Simulation summary

We ran ωB97M-V/SMD//B3LYP-D4 on hydrolytic cleavage of the silicon–oxygen bond of the SiO2 model compound Si(OH)2F-OSiH3 by H3O⁺ in aqueous acid (microsolvated by 6 extra waters, 1 mol/L etchant, associative route) (remark: this method missed its lab check; probably too high, as the hydronium must stay beside the bond) and found that its G_rel of the reactant complex (RC) at 25 °C, with the infinitely separated reactants set to zero is 19.4 kJ mol⁻¹, its first transition-state free energy referenced to the reactants at infinite separation (silicon–oxygen bond formation, 25 °C) is 52.0 kJ mol⁻¹, its relative Gibbs energy of intermediate 1 (adduct, 25 °C, separated reactants = 0) is 39.4 kJ mol⁻¹, its Gibbs energy ΔG of the 2nd intermediate (addition complex) relative to the infinitely separated reactants at 25 °C is 64.2 kJ mol⁻¹, its free energy of adduct intermediate IM3 with respect to the isolated reactants at 25 °C is 62.9 kJ mol⁻¹ and its Gibbs free energy of the fourth transition state (Si-O bond cleavage) relative to the separated reactants at 25 °C is 63.0 kJ mol⁻¹. We ran r2SCAN on HSE06 geometries on the complex formed by a silicon vacancy and nitrogen at the carbon position in 4H-silicon carbide (4H polytype, charge -2, spin 1/2, on the hexagonal site of C and the quasi-cubic site of Si, about C1 symmetry, nucleus: C with 4 Si at 1.87 to 1.90 Å, 2.91 Å from the atom with the most spin) and found that its ∫(ρ↑ − ρ↓) dV over the atom's Voronoi cell is 0.039 electrons. When the SeBr + O⁺ + 2e⁻ channel in the electron ionization of gas-phase SeOBr is calculated with CCSD(T)//ωB97X-D3(BJ) (remark: not checked against measurements), the thermodynamic threshold (T = 0 K) is 17.32 eV. When acetic acid adsorbed on a free sheet of graphene (molecular adsorption, coverage 0.77 nm⁻²) is calculated with r2SCAN+rVV10, the adsorption-induced deformation energy of the surface is 0.00 eV, the E_def(adsorbate) is 0.00 eV, the interaction energy between the distorted adsorbate and distorted surface is -0.33 eV and the adsorption energy contribution from nonlocal vdW correlation is -0.20 eV. When antimony at the selenium position in GeAsSe in Pnna is calculated with HSE06 (remark: not checked against measurements), the most positive stable charge state is 1 e and the lowest charge state that is stable is -1 e. When off-center O on Si's site in CoSi in P213 is calculated with RPBE + defect scattering theory (remark: not checked against measurements; only the initial slope, as a whole at.% may add far less; it's magnetic in only some functionals), the residual resistivity per atomic percent in the dilute limit is 985 μΩ cm per at.%. When an O atom (bonded to 2 Ga and 1 Zn; 2.64 Å from the defect) at an O vacancy holding two H (charge 0; as two H on metals; the missing O was bonded to 3 Ga; nearest metals Ga at 1.9 Å, Ga at 2.0 Å, Ga at 2.4 Å, Ga at 3.3 Å and Ga at 3.4 Å) in amorphous Ga-Zn-O with Ga:Zn = 2:1 is calculated with r2SCAN (remark: such values missed their lab check; a learned potential made the glass), the ¹⁷O quadrupole coupling constant (C_Q) is 5.18 MHz and the asymmetry parameter η of the electric field gradient tensor is 0.33. When the gas-phase ion-pair formation e⁻ + Cu(vtms) → Cu⁻ + SiMe3(vinyl)⁺ + e⁻ (vtms: vinyltrimethylsilane) is calculated with ωB97M-V//ωB97X-D3(BJ) (remark: not checked against measurements), the thermodynamic threshold (T = 0 K) is 8.37 eV. When W in Im-3m (in shear on (001) along [100], other stresses relaxed) is calculated with r2SCAN, the strain energy at 1.4% shear strain is 1.5 meV/atom, the strain energy at 3.5% shear strain is 9.4 meV/atom, the strain energy at 7% shear strain is 37.6 meV/atom, the strain energy at 10.5% shear strain is 84.8 meV/atom, the strain energy at 14% shear strain is 150.6 meV/atom and the strain energy at 17.5% shear strain is 233.7 meV/atom. We ran r2SCAN on an O atom (bonded to 2 Ga and 1 Zn at 1.83 to 1.95 Å) in amorphous InGaZnO4 cooled from the melt at 270 K/ps (undefected host, quenched structure no. 4) (remark: such values missed their lab check; a learned potential made the glass) and found that its ¹⁷O quadrupole coupling constant (C_Q) is 5.73 MHz and its asymmetry parameter η of the electric field gradient tensor is 0.73. When As substituting for Si at the Σ19 (331)[1-10] symmetric tilt grain boundary in diamond-cubic Si (in charge state 0, with 0.97 nm² of boundary area per solute atom) is calculated with DD-PBE0 (remark: not checked against measurements; a carrier is delocalized, so it depends on the cell's size; its electronic state is unsure), the solute binding energy at the most stable site relative to a substitutional site in bulk Si, negative if bound is -0.22 eV. We ran r2SCAN-D4//PBE0-D3(BJ) on the gas-phase reaction GaH3 + HF → GaH2F + H2 and found that its reaction enthalpy at 298 K is -93.3 kJ mol⁻¹. We ran r2SCAN+rVV10 on a surface O atom (bonded to Si, and to O of the adsorbate; accepting an H bond from O; 2.0 Å below the adsorbate-free surface's top heavy atom) beside adsorbed atomic O on a-SiO2 functionalized with OH at 4.1 groups/nm² (adsorbed at an areal density of 0.69/nm²) (remark: one small patch, and a learned potential made the glass; the surface is metastable, as it has a lower form; a bond of the surface opens) and found that its O-Si bond distance is 1.68 angstrom, its O–O(adsorbate) bond length is 1.47 angstrom and its H···A contact length of the accepted hydrogen bond (D = O) is 1.84 angstrom. We ran r2SCAN on the complex formed by the hydrogen interstitial and a hafnium vacancy in zircon-type hafnium orthosilicate (charge -3, atom: O with 1 H at 0.98 Å, 1 Si at 1.64 Å and 1 Hf at 2.25 Å, 1.0 Å from the defect) and found that its QTAIM atomic charge of O in the ground state is -1.49 e and its shift in the QTAIM atomic charge of O from its value in the defect-free crystal is -0.01 e. When the gas-phase reaction As(NEt2)3 + NH3 → As(NH2)(NEt2)2 + HNEt2 is calculated with CCSD(T)//PBE0-D3(BJ) (remark: not checked against measurements), the reaction enthalpy at 298 K is 7.8 kJ mol⁻¹. We ran RPBE on the Σ9 (771)/(-5-57)[1-10] asymmetric tilt grain boundary in rock-salt TiN (remark: not checked against measurements; a lower structure may exist) and found that its grain boundary energy is 2.174 J/m².